Relaxed structures from a DFT study of As on Se's site at the Se core of the 30° Shockley partial in ZnSe (F-43m)

They can include metastable forms and reference structures, such as a clean host or a free molecule. Learned potentials proposed many of the starting structures, and made any amorphous part.

The defect in the dipole's cell (AsSe287Zn288, charge +2, net moment 1 μB), relaxed in r2SCAN:
576
Lattice="21.4935 -19.6491 0.9503 20.2659 19.6491 -1.1305 0 0 16.0278" pbc="T T T"
Zn 27.239 10.239 -0.551
Se 11.009 9.392 -0.507
Se 27.23 12.672 -0.53
Se 15.711 6.131 -0.35
Zn 24.964 6.965 -0.418
Se 17.992 9.393 -0.371
Se 24.939 9.405 -0.446
Zn 13.335 10.2 -0.419
Zn 20.305 10.208 -0.38
Se 13.35 12.671 -0.426
Se 20.301 12.661 -0.367
Zn 15.68 13.472 -0.363
Zn 22.614 13.482 -0.412
Se 22.636 15.933 -0.353
Zn 15.791 3.676 -0.259
Zn 22.736 3.682 -0.257
Se 22.672 6.127 -0.345
Zn 18.026 6.939 -0.33
Zn 18.058 16.766 -0.28
Se 20.447 2.853 -0.223
Se 25.247 -0.43 -0.058
Zn 13.678 0.418 -0.073
Zn 20.607 0.407 -0.067
Zn 27.491 0.461 -0.087
Se 11.388 -0.41 -0.018
Se 18.313 -0.411 -0.046
Se 16.144 -3.673 0.135
Se 23.115 -3.689 0.105
Zn 18.446 -2.861 0.087
Zn 25.426 -2.889 0.135
Se 30.199 -3.628 0.241
Zn 11.499 -2.861 0.187
Se 27.864 -6.957 0.27
Zn 30.182 -6.129 0.342
Zn 9.273 -6.167 0.425
Se 9.232 -3.739 0.37
Zn 32.549 -2.909 0.575
Se 37.22 -3.712 0.655
Zn 4.675 -2.867 0.694
Se 4.762 -0.416 0.785
Se 32.769 -0.413 0.847
Se 39.682 -0.421 0.804
Zn 2.5 0.432 0.912
Zn 37.404 0.426 0.85
Se 37.59 2.873 1.05
Zn 5.17 3.622 1.228
Zn 33.087 3.8 1.193
Se 33.072 6.216 1.254
Zn 30.742 0.671 1.402
Se 30.76 3.036 1.446
Zn 28.418 7.03 1.443
Se 28.41 9.457 1.443
Zn 7.527 6.902 1.461
Zn 26.065 13.494 1.483
Se 9.961 2.821 1.581
Se 12.209 6.128 1.584
Se 26.139 6.157 1.582
Zn 14.53 6.936 1.642
Se 14.508 9.398 1.591
Se 21.468 9.394 1.621
Zn 16.829 10.205 1.63
Zn 23.773 10.219 1.564
Se 16.837 12.665 1.639
Se 23.762 12.663 1.579
Zn 19.158 13.483 1.644
Se 8.017 -0.546 1.748
Zn 12.269 3.668 1.677
Zn 26.168 3.722 1.663
Se 19.196 6.125 1.68
Zn 21.5 6.945 1.657
Se 19.202 15.94 1.709
Zn 21.523 16.775 1.672
Se 16.966 2.86 1.764
Se 23.906 2.853 1.755
Zn 19.27 3.674 1.769
Se 21.78 -0.423 1.949
Se 28.71 -0.41 1.941
Zn 17.117 0.412 1.932
Zn 24.064 0.41 1.927
Se 14.814 -0.401 1.965
Zn 10.189 0.382 2
Se 24.286 -16.776 2.111
Zn 19.649 -15.938 2.134
Se 19.619 -3.679 2.098
Zn 21.926 -2.875 2.094
Zn 14.951 -2.849 2.12
Se 19.708 -13.488 2.206
Zn 22.032 -12.673 2.204
Se 22.047 -10.218 2.218
Zn 17.416 -9.382 2.239
Zn 24.371 -9.42 2.25
Se 24.357 -6.956 2.205
Se 17.377 -6.936 2.213
Zn 19.689 -6.131 2.18
Se 12.649 -3.662 2.216
Se 26.638 -3.683 2.16
Zn 28.958 -2.897 2.201
Se 26.688 -13.553 2.255
Zn 15.126 -12.627 2.279
Se 15.101 -10.191 2.306
Zn 26.676 -6.159 2.259
Zn 12.722 -6.106 2.296
Se 29.025 -10.268 2.354
Zn 10.451 -9.366 2.439
Zn 31.34 -9.433 2.433
Se 10.418 -6.929 2.446
Se 31.35 -6.949 2.366
Zn 8.09 -2.843 2.404
Zn 33.684 -6.171 2.523
Se 33.729 -3.692 2.581
Se 5.803 -3.721 2.665
Zn 36.081 -2.894 2.663
Se 36.235 -0.427 2.841
Zn 6.096 0.391 2.828
Zn 40.863 0.425 2.81
Se 1.389 -0.414 2.926
Zn 33.99 0.468 2.873
Zn 36.484 3.727 3.066
Se 6.344 2.827 3.248
Se 34.16 2.894 3.173
Zn 31.912 7.039 3.267
Se 29.597 6.238 3.433
Zn 8.709 3.595 3.519
Zn 29.56 3.829 3.464
Se 8.695 6.078 3.487
Se 11.012 9.394 3.501
Zn 27.237 10.259 3.455
Se 27.221 12.694 3.476
Zn 11.015 6.917 3.572
Zn 24.964 6.972 3.588
Se 17.994 9.394 3.636
Se 24.94 9.413 3.561
Zn 13.336 10.2 3.587
Zn 20.307 10.213 3.626
Se 13.353 12.671 3.581
Se 20.31 12.667 3.64
Zn 15.684 13.474 3.643
Zn 22.623 13.496 3.595
Se 13.462 2.86 3.71
Se 27.342 2.888 3.67
Zn 22.734 3.684 3.75
Se 15.707 6.128 3.657
Se 22.673 6.13 3.661
Zn 18.022 6.939 3.677
Se 22.66 15.948 3.658
Zn 18.069 16.767 3.723
Se 20.445 2.853 3.784
Zn 15.776 3.672 3.751
Se 18.3 -0.412 3.943
Se 25.248 -0.43 3.947
Zn 20.596 0.405 3.932
Zn 27.492 0.463 3.918
Se 11.332 -0.408 4.046
Zn 13.628 0.414 3.96
Se 20.792 -16.773 4.123
Zn 23.13 -15.951 4.12
Se 16.126 -3.67 4.125
Se 23.117 -3.69 4.109
Zn 18.432 -2.861 4.086
Zn 25.427 -2.888 4.14
Se 23.189 -13.496 4.201
Zn 18.571 -12.659 4.217
Zn 25.525 -12.705 4.249
Se 18.569 -10.21 4.237
Zn 20.887 -9.401 4.221
Se 20.861 -6.948 4.186
Zn 16.202 -6.117 4.21
Zn 23.177 -6.149 4.199
Se 30.2 -3.627 4.248
Zn 11.479 -2.851 4.224
Se 16.252 -13.479 4.269
Se 25.539 -10.238 4.257
Zn 13.936 -9.368 4.311
Zn 27.865 -9.436 4.344
Se 27.865 -6.955 4.278
Se 13.892 -6.927 4.29
Zn 30.183 -6.128 4.35
Se 11.623 -10.18 4.423
Se 9.183 -3.648 4.447
Zn 9.247 -6.09 4.456
Zn 32.55 -2.909 4.582
Se 37.228 -3.71 4.661
Zn 4.713 -2.87 4.702
Se 4.879 -0.414 4.805
Se 39.7 -0.42 4.802
Se 32.769 -0.413 4.854
Zn 2.591 0.425 4.919
Zn 37.419 0.425 4.854
Se 37.597 2.873 5.055
Zn 5.142 3.676 5.223
Zn 33.088 3.799 5.194
Se 33.072 6.216 5.248
Zn 30.741 0.671 5.407
Zn 28.417 7.03 5.447
Se 28.409 9.456 5.444
Se 30.761 3.036 5.45
Zn 7.528 6.906 5.472
Zn 26.067 13.492 5.499
Se 9.923 2.804 5.578
Se 12.199 6.112 5.593
Se 26.139 6.157 5.586
Zn 14.52 6.928 5.649
Se 14.505 9.392 5.598
Se 21.467 9.395 5.628
Zn 16.826 10.202 5.636
Zn 23.772 10.221 5.571
Se 16.839 12.664 5.645
Se 23.762 12.666 5.591
Zn 19.159 13.484 5.649
Zn 12.243 3.646 5.685
Zn 26.168 3.722 5.668
Se 19.195 6.125 5.687
Zn 21.499 6.946 5.663
Se 19.209 15.942 5.715
Zn 21.531 16.781 5.677
Se 16.964 2.859 5.77
Se 23.906 2.852 5.759
Zn 19.268 3.674 5.775
Se 21.78 -0.424 5.946
Se 28.71 -0.409 5.947
Zn 17.126 0.411 5.931
Zn 24.063 0.408 5.93
Se 14.83 -0.408 5.962
Zn 10.116 0.368 6.036
Se 24.285 -16.775 6.119
Zn 19.657 -15.941 6.136
Se 19.617 -3.681 6.094
Zn 14.952 -2.855 6.123
Zn 21.924 -2.876 6.096
Se 19.713 -13.491 6.211
Zn 22.037 -12.675 6.207
Se 22.048 -10.22 6.225
Zn 17.416 -9.383 6.241
Se 24.357 -6.957 6.212
Se 17.375 -6.937 6.21
Zn 19.687 -6.132 6.182
Se 12.655 -3.675 6.225
Se 26.638 -3.683 6.166
Zn 28.958 -2.896 6.208
Se 26.679 -13.513 6.264
Zn 15.126 -12.629 6.28
Se 15.1 -10.192 6.301
Zn 24.372 -9.422 6.254
Zn 26.675 -6.158 6.265
Zn 12.724 -6.117 6.299
Se 29.026 -10.263 6.364
Zn 10.45 -9.371 6.433
Zn 31.341 -9.433 6.44
Se 10.418 -6.934 6.437
Se 31.352 -6.948 6.373
Zn 33.686 -6.171 6.529
Zn 8.089 -2.84 6.522
Se 33.731 -3.691 6.587
Se 5.805 -3.722 6.696
Zn 36.083 -2.894 6.667
Se 36.24 -0.426 6.841
Zn 6.011 0.427 6.839
Zn 40.882 0.423 6.806
Se 1.414 -0.409 6.921
Zn 33.994 0.469 6.876
Se 8.161 -0.521 7.074
Zn 36.486 3.727 7.069
Se 6.292 2.86 7.244
Se 34.16 2.896 7.177
Zn 31.915 7.021 7.265
Se 29.596 6.232 7.436
Zn 8.669 3.566 7.514
Zn 29.559 3.823 7.468
Se 8.688 6.058 7.497
Se 11.009 9.384 7.508
Zn 27.237 10.24 7.462
Se 27.229 12.673 7.485
Zn 11.006 6.906 7.578
Zn 24.963 6.966 7.594
Se 17.99 9.392 7.642
Se 24.938 9.406 7.567
Zn 13.333 10.195 7.593
Zn 20.304 10.211 7.633
Se 13.351 12.667 7.587
Se 20.305 12.665 7.648
Zn 15.681 13.471 7.648
Zn 22.618 13.492 7.603
Se 13.462 2.846 7.714
Se 27.34 2.885 7.676
Se 15.704 6.125 7.664
Se 22.672 6.128 7.666
Zn 18.019 6.937 7.683
Se 22.651 15.945 7.671
Zn 18.065 16.767 7.724
Se 20.449 2.852 7.787
Zn 15.773 3.671 7.755
Zn 22.737 3.683 7.755
Se 18.317 -0.414 7.94
Zn 20.609 0.405 7.934
Zn 27.489 0.46 7.924
Se 25.245 -0.431 7.952
Zn 13.696 0.4 7.98
Se 20.792 -16.774 8.132
Zn 23.126 -15.952 8.126
Se 16.141 -3.678 8.121
Se 23.114 -3.691 8.114
Zn 18.443 -2.863 8.087
Zn 25.424 -2.889 8.146
Se 11.431 -0.433 8.083
Se 23.187 -13.496 8.21
Zn 18.571 -12.66 8.22
Se 18.568 -10.21 8.241
Zn 20.886 -9.402 8.226
Se 20.858 -6.948 8.191
Zn 23.175 -6.15 8.205
Zn 16.209 -6.124 8.212
Se 16.251 -13.479 8.273
Zn 25.519 -12.695 8.264
Se 25.537 -10.23 8.269
Zn 13.94 -9.382 8.312
Se 27.864 -6.952 8.285
Se 13.902 -6.943 8.287
Se 30.2 -3.626 8.255
Zn 11.517 -2.867 8.254
Se 11.628 -10.201 8.41
Zn 27.864 -9.431 8.351
Zn 30.183 -6.127 8.356
Zn 9.277 -6.172 8.483
Se 9.245 -3.748 8.508
Zn 32.55 -2.908 8.587
Se 37.225 -3.712 8.666
Zn 4.7 -2.865 8.717
Se 39.702 -0.42 8.797
Se 4.821 -0.408 8.861
Se 32.769 -0.412 8.857
Zn 37.419 0.426 8.855
Zn 2.544 0.428 8.954
Se 37.593 2.874 9.062
Zn 5.124 3.678 9.238
Zn 33.087 3.797 9.2
Se 33.07 6.213 9.255
Zn 30.739 0.669 9.411
Se 30.759 3.034 9.456
Zn 7.521 6.907 9.472
Zn 28.416 7.012 9.454
Se 28.41 9.437 9.451
Zn 26.064 13.455 9.502
Se 9.904 2.751 9.589
Se 12.191 6.091 9.598
Se 26.136 6.149 9.593
Se 14.499 9.383 9.605
Se 21.463 9.391 9.634
Zn 16.82 10.196 9.643
Zn 23.769 10.209 9.577
Se 23.755 12.653 9.597
Zn 12.234 3.621 9.684
Zn 26.167 3.715 9.675
Se 19.197 6.126 9.691
Zn 14.513 6.917 9.655
Zn 21.501 6.943 9.668
Se 16.831 12.658 9.652
Zn 19.15 13.478 9.655
Se 19.19 15.937 9.722
Zn 21.508 16.771 9.682
Se 23.905 2.849 9.766
Se 16.977 2.86 9.77
Zn 19.278 3.677 9.779
Zn 17.181 0.416 9.941
Zn 24.064 0.406 9.938
Se 14.902 -0.42 9.97
Se 21.781 -0.424 9.955
Se 28.708 -0.411 9.954
Se 24.267 -16.773 10.137
Zn 19.654 -15.94 10.142
Se 19.619 -3.68 10.102
Zn 14.998 -2.866 10.132
Zn 21.927 -2.876 10.103
Zn 10.246 0.351 10.088
Se 19.709 -13.49 10.219
Zn 22.035 -12.675 10.214
Se 22.045 -10.219 10.233
Zn 17.414 -9.385 10.247
Se 24.354 -6.956 10.221
Se 17.376 -6.938 10.218
Zn 19.688 -6.132 10.189
Se 12.713 -3.712 10.227
Se 26.635 -3.683 10.173
Zn 28.957 -2.897 10.215
Se 26.673 -13.514 10.28
Zn 15.124 -12.631 10.287
Se 15.099 -10.195 10.31
Zn 24.37 -9.421 10.267
Zn 12.752 -6.152 10.307
Zn 26.673 -6.158 10.273
Se 29.024 -10.264 10.37
Zn 10.468 -9.442 10.437
Zn 31.339 -9.433 10.444
Se 10.463 -7.016 10.439
Se 31.35 -6.95 10.379
Zn 33.684 -6.172 10.535
Se 33.728 -3.692 10.593
Zn 8.114 -3.04 10.558
Se 5.79 -3.753 10.704
Zn 36.079 -2.894 10.672
Se 36.235 -0.426 10.842
Zn 40.844 0.426 10.819
Se 1.372 -0.417 10.942
Zn 5.874 0.428 10.901
Zn 33.989 0.47 10.881
Zn 36.481 3.728 11.077
Se 8.082 -0.618 11.197
Se 6.307 2.834 11.249
Se 34.157 2.896 11.186
Zn 31.918 7.009 11.281
Se 29.596 6.226 11.446
Zn 8.699 3.581 11.53
Zn 29.559 3.818 11.477
Se 8.687 6.062 11.497
Se 11.007 9.386 11.512
Zn 27.235 10.218 11.469
Se 27.228 12.65 11.49
Zn 11.009 6.909 11.58
Zn 24.962 6.958 11.601
Se 17.988 9.391 11.649
Se 24.934 9.396 11.573
Zn 13.332 10.195 11.599
Zn 20.302 10.205 11.64
Se 13.348 12.667 11.593
Zn 22.608 13.473 11.609
Se 13.483 2.854 11.712
Se 27.339 2.883 11.684
Se 15.709 6.129 11.669
Se 22.67 6.125 11.674
Zn 18.024 6.938 11.688
Se 20.295 12.658 11.654
Zn 15.677 13.47 11.655
Se 22.619 15.925 11.675
Zn 18.053 16.765 11.734
Se 20.45 2.852 11.795
Zn 15.794 3.677 11.755
Zn 22.738 3.68 11.763
Zn 20.618 0.406 11.95
Zn 27.489 0.458 11.933
Se 11.525 -0.464 12.04
Se 18.328 -0.413 11.965
Se 25.244 -0.431 11.961
Zn 13.778 0.422 11.96
Se 20.782 -16.773 12.144
Zn 23.115 -15.946 12.14
Se 16.156 -3.68 12.144
Se 23.113 -3.689 12.123
Zn 18.455 -2.862 12.102
Se 23.183 -13.494 12.221
Zn 18.567 -12.658 12.227
Zn 20.883 -9.4 12.234
Se 20.856 -6.946 12.2
Zn 16.217 -6.127 12.227
Zn 23.173 -6.149 12.214
Zn 11.577 -2.915 12.238
Zn 25.424 -2.889 12.154
Se 16.247 -13.478 12.282
Zn 25.518 -12.703 12.283
Se 18.564 -10.209 12.25
Se 25.536 -10.237 12.281
Zn 13.943 -9.389 12.327
Se 13.912 -6.95 12.31
Se 27.863 -6.955 12.292
Se 30.199 -3.628 12.261
Se 11.633 -10.215 12.437
Zn 27.863 -9.435 12.359
Zn 30.181 -6.129 12.363
Zn 9.302 -6.302 12.469
Se 9.339 -3.884 12.462
Zn 32.549 -2.909 12.594
Se 37.216 -3.714 12.673
Zn 4.663 -2.92 12.726
Se 39.675 -0.421 12.807
Se 4.719 -0.454 12.876
Se 32.77 -0.413 12.865
Zn 37.398 0.427 12.862
Zn 2.453 0.446 12.984
Se 37.586 2.874 13.07
Zn 33.087 3.797 13.213
Zn 5.149 3.643 13.258
Se 33.07 6.214 13.274
Zn 30.741 0.668 13.421
Se 30.759 3.033 13.467
Zn 7.525 6.898 13.484
Zn 28.416 7.013 13.464
Se 28.411 9.438 13.462
Zn 26.061 13.447 13.51
Se 9.983 2.852 13.581
Se 12.214 6.136 13.602
Se 26.136 6.149 13.602
Se 14.506 9.4 13.612
Se 21.462 9.388 13.641
Zn 23.768 10.204 13.585
Se 23.752 12.647 13.601
As 8.149 -0.633 13.684
Zn 12.302 3.682 13.691
Zn 26.167 3.715 13.684
Se 19.196 6.125 13.699
Zn 14.536 6.941 13.662
Zn 21.501 6.941 13.676
Zn 16.828 10.203 13.651
Se 16.831 12.663 13.659
Zn 19.15 13.477 13.664
Se 19.182 15.934 13.729
Zn 21.497 16.764 13.695
Se 16.974 2.862 13.78
Se 23.905 2.85 13.776
Zn 19.277 3.676 13.787
Zn 24.065 0.407 13.949
Se 14.884 -0.411 13.993
Se 21.782 -0.423 13.972
Se 28.709 -0.411 13.962
Zn 10.307 0.449 13.966
Zn 17.17 0.418 13.958
Se 24.271 -16.773 14.146
Se 19.621 -3.679 14.119
Zn 15 -2.86 14.145
Zn 21.928 -2.875 14.115
Zn 19.645 -15.936 14.152
Se 19.705 -13.487 14.226
Zn 22.029 -12.672 14.224
Se 22.044 -10.217 14.24
Se 24.354 -6.956 14.228
Se 17.377 -6.937 14.235
Zn 19.689 -6.131 14.201
Se 26.636 -3.683 14.18
Zn 28.957 -2.898 14.222
Se 26.68 -13.543 14.292
Zn 15.124 -12.63 14.299
Se 15.099 -10.194 14.327
Zn 17.414 -9.383 14.259
Zn 24.369 -9.42 14.275
Zn 26.674 -6.158 14.28
Zn 12.751 -6.143 14.32
Se 12.713 -3.7 14.254
Se 29.024 -10.272 14.376
Se 31.349 -6.952 14.386
Zn 8.076 -2.991 14.38
Zn 10.47 -9.439 14.463
Zn 31.339 -9.436 14.451
Se 10.464 -7.013 14.476
Zn 33.683 -6.173 14.543
Se 33.727 -3.693 14.601
Se 5.783 -3.765 14.699
Zn 36.078 -2.894 14.682
Zn 5.976 0.376 14.847
Zn 40.809 0.432 14.829
Se 36.234 -0.427 14.857
Zn 33.989 0.468 14.892
Se 1.322 -0.424 14.953
Zn 36.48 3.728 15.087
Se 34.157 2.895 15.196
Se 6.374 2.781 15.25
Zn 31.916 7.023 15.298
Zn 29.56 3.824 15.486
Se 8.696 6.064 15.506
Se 29.597 6.233 15.457
Zn 8.75 3.58 15.554
Zn 11.015 6.916 15.591
Se 13.478 2.865 15.727
Se 27.34 2.885 15.693
Se 20.78 -16.77 16.149
Zn 23.116 -15.945 16.152
Se 23.182 -13.493 16.225
Zn 18.568 -12.658 16.238
Zn 20.884 -9.4 16.242
Se 20.858 -6.946 16.209
Zn 16.211 -6.12 16.239
Zn 23.175 -6.148 16.221
Se 16.248 -13.478 16.292
Zn 25.52 -12.708 16.287
Se 18.566 -10.209 16.259
Se 25.538 -10.241 16.284
Zn 13.94 -9.377 16.34
Se 13.904 -6.936 16.329
Zn 27.863 -9.437 16.364
Se 11.63 -10.199 16.465
